Formula & Space group & Method & Result \\
\hline
Y5FrS8 & C2/m, monoclinic & r2SCAN+rVV10 & occupation n_4d per Y atom 1.7; occupation n_3p per S atom 4.8; barycentre of the filled part of the S 3p band referenced to the valence band edge Ev -1.48 eV \\
PrPd2As2 & I4/mmm & r2SCAN & occupation n_5d per Pr atom 2.1; centre of gravity of the occupied Pr 5d states with respect to the Fermi energy -2.84 eV; occupation n_4d per Pd atom 9.3; centre of gravity of the occupied Pd 4d states with respect to the Fermi energy -3.45 eV; occupation n_4s per As atom 1.6; centre of gravity of the occupied As 4s states with respect to the Fermi energy -11.99 eV \\
GaLa4SbN & Cmcm, orthorhombic & r2SCAN+rVV10 & occupation n_5d per La atom 1.9; centre of gravity of the occupied La 5d states with respect to the Fermi energy -2.06 eV; occupation n_4f per La atom 0.2; centre of gravity of the occupied La 4f states with respect to the Fermi energy -1.88 eV; occupation n_4s per Ga atom 1.3; centre of gravity of the occupied Ga 4s states with respect to the Fermi energy -5.72 eV \\
(C6H8N4)Cl2 & C2/m, monoclinic & r2SCAN+rVV10 & occupation n_3p per Cl atom 5.7; barycentre of the filled part of the Cl 3p band referenced to the valence band edge Ev -1.00 eV \\
Ni5InSe & P4/mmm & r2SCAN & occupation n_3d per Ni atom 8.9; centre of gravity of the occupied Ni 3d states with respect to the Fermi energy -1.96 eV; occupation n_5s per In atom 1.2; centre of gravity of the occupied In 5s states with respect to the Fermi energy -7.14 eV; occupation n_5p per In atom 2.6; centre of gravity of the occupied In 5p states with respect to the Fermi energy -4.09 eV \\
RuPaP & P-6m2, hexagonal & r2SCAN & occupation n_3p per P atom 3.3; centre of gravity of the occupied P 3p states with respect to the Fermi energy -3.92 eV \\
Ga5Ag5Ca2 & Pmmm, orthorhombic & r2SCAN & occupation n_4d per Ag atom 9.8; centre of gravity of the occupied Ag 4d states with respect to the Fermi energy -5.44 eV; occupation n_4s per Ga atom 1.2; centre of gravity of the occupied Ga 4s states with respect to the Fermi energy -6.66 eV; occupation n_4p per Ga atom 2.6; centre of gravity of the occupied Ga 4p states with respect to the Fermi energy -3.22 eV \\
Zn2Ag3Mg2 & C2/m, monoclinic & r2SCAN & occupation n_4d per Ag atom 9.9; centre of gravity of the occupied Ag 4d states with respect to the Fermi energy -5.42 eV; occupation n_3d per Zn atom 10; centre of gravity of the occupied Zn 3d states with respect to the Fermi energy -7.79 eV \\
WK3Br2Cl6 & C2/m, monoclinic & r2SCAN+U+rVV10 & occupation n_3p per K atom 6.0; barycentre of the filled part of the K 3p band referenced to the valence band edge Ev -12.18 eV; occupation n_5d per W atom 4.1; occupation n_4p per Br atom 5.8; barycentre of the filled part of the Br 4p band referenced to the valence band edge Ev -0.33 eV; occupation n_3p per Cl atom 5.4 \\
RbPbScCl6 & P-31c & r2SCAN+rVV10 & occupation n_4p per Rb atom 6.0; barycentre of the filled part of the Rb 4p band referenced to the valence band edge Ev -8.67 eV; occupation n_6s per Pb atom 2.0; barycentre of the filled part of the Pb 6s band referenced to the valence band edge Ev -5.55 eV; occupation n_6p per Pb atom 1.2; occupation n_3d per Sc atom 1.5 \\
TaVSn & Cmcm & r2SCAN & occupation n_5d per Ta atom 4.2; centre of gravity of the occupied Ta 5d states with respect to the Fermi energy -2.25 eV; occupation n_3d per V atom 4.0; centre of gravity of the occupied V 3d states with respect to the Fermi energy -1.75 eV; occupation n_5s per Sn atom 1.3; centre of gravity of the occupied Sn 5s states with respect to the Fermi energy -8.56 eV \\
BaCaAs & I4/mmm & r2SCAN+rVV10 & occupation n_5p per Ba atom 6.0; centre of gravity of the occupied Ba 5p states with respect to the Fermi energy -14.43 eV; occupation n_4s per As atom 1.8; centre of gravity of the occupied As 4s states with respect to the Fermi energy -10.41 eV; occupation n_4p per As atom 5.0; centre of gravity of the occupied As 4p states with respect to the Fermi energy -2.43 eV \\
Zn2CaGe2 & I4/mmm, tetragonal & r2SCAN & occupation n_3d per Zn atom 10; centre of gravity of the occupied Zn 3d states with respect to the Fermi energy -8.19 eV; occupation n_4s per Ge atom 1.6; centre of gravity of the occupied Ge 4s states with respect to the Fermi energy -9.43 eV; occupation n_4p per Ge atom 3.9; centre of gravity of the occupied Ge 4p states with respect to the Fermi energy -3.63 eV \\
CsNbS4 & C2/c & r2SCAN+rVV10 & occupation n_5p per Cs atom 6.0; barycentre of the filled part of the Cs 5p band referenced to the valence band edge Ev -7.76 eV; occupation n_4d per Nb atom 3.8; occupation n_3p per S atom 4.5; barycentre of the filled part of the S 3p band referenced to the valence band edge Ev -2.46 eV \\
Ba10N5ICl4 & R-3m, rhombohedral & r2SCAN+rVV10 & occupation n_5p per Ba atom 5.9; barycentre of the filled part of the Ba 5p band referenced to the valence band edge Ev -12.62 eV; occupation n_2p per N atom 4.8; barycentre of the filled part of the N 2p band referenced to the valence band edge Ev -0.49 eV; occupation n_5p per I atom 5.7; barycentre of the filled part of the I 5p band referenced to the valence band edge Ev -3.26 eV \\
Tl2HCl3 & P-1, triclinic & r2SCAN+rVV10 & occupation n_6s per Tl atom 1.9; barycentre of the filled part of the Tl 6s band referenced to the valence band edge Ev -3.12 eV; occupation n_6p per Tl atom 0.7; occupation n_1s per H atom 0.5; barycentre of the filled part of the H 1s band referenced to the valence band edge Ev -6.13 eV; occupation n_3p per Cl atom 5.4 \\
K5BiO5 & C2 & r2SCAN & occupation n_2p per O atom 5.1; barycentre of the filled part of the O 2p band referenced to the valence band edge Ev -1.01 eV \\
Zn3ScY2 & P-3m1, trigonal & r2SCAN & occupation n_4d per Y atom 2.7; centre of gravity of the occupied Y 4d states with respect to the Fermi energy -1.78 eV; occupation n_3d per Sc atom 1.9; centre of gravity of the occupied Sc 3d states with respect to the Fermi energy -1.44 eV; occupation n_3d per Zn atom 9.9; centre of gravity of the occupied Zn 3d states with respect to the Fermi energy -7.20 eV \\
BiY6As3Se2 & C2/m, monoclinic & r2SCAN+rVV10 & occupation n_4d per Y atom 2.0; occupation n_6s per Bi atom 1.5; centre of gravity of the occupied Bi 6s states with respect to the Fermi energy -11.30 eV; occupation n_6p per Bi atom 3.8; centre of gravity of the occupied Bi 6p states with respect to the Fermi energy -2.65 eV; occupation n_4s per As atom 1.5 \\
NiCeGe2 & Cmcm, orthorhombic & r2SCAN & occupation n_4s per Ge atom 1.4; centre of gravity of the occupied Ge 4s states with respect to the Fermi energy -8.94 eV; occupation n_4p per Ge atom 2.8; centre of gravity of the occupied Ge 4p states with respect to the Fermi energy -3.19 eV \\
NaBiIn4S8 & R3m & r2SCAN+rVV10 & occupation n_6s per Bi atom 1.9; barycentre of the filled part of the Bi 6s band referenced to the valence band edge Ev -9.43 eV; occupation n_6p per Bi atom 2.1; occupation n_5s per In atom 0.9; barycentre of the filled part of the In 5s band referenced to the valence band edge Ev -6.24 eV; occupation n_5p per In atom 1.5 \\
La8Co3Rh2 & C2/m & r2SCAN & occupation n_4d per Rh atom 8.3; centre of gravity of the occupied Rh 4d states with respect to the Fermi energy -2.73 eV \\
BiLa3O7 & Cmcm, orthorhombic & r2SCAN & occupation n_6p per Bi atom 1.1; barycentre of the filled part of the Bi 6p band referenced to the valence band edge Ev -3.88 eV; occupation n_2p per O atom 4.8; barycentre of the filled part of the O 2p band referenced to the valence band edge Ev -1.61 eV \\
WVMg2O6 & P2_1/c, monoclinic & r2SCAN+U & occupation n_3d per V atom 3.1; barycentre of the filled part of the V 3d band referenced to the valence band edge Ev -2.46 eV; occupation n_5d per W atom 3.3; barycentre of the filled part of the W 5d band referenced to the valence band edge Ev -5.48 eV; occupation n_2p per O atom 5.1; barycentre of the filled part of the O 2p band referenced to the valence band edge Ev -4.58 eV \\